First-principles data

PBEsol run on KNaBi₂Hf₄O₁₂ (space group Pmm2), +1% (100) biaxial strain, out-of-plane dimension fixed (remark: doubtful) finished: electron band mass = 0.53 m₀
PBEsol run on 4H-carborundum, +2% (11-20) biaxial strain, out-of-plane dimension fixed finished: E(ε) − E(0) = 14.28 meV per atom, ⟨σ∥⟩ (tension positive) = 10.72 GPa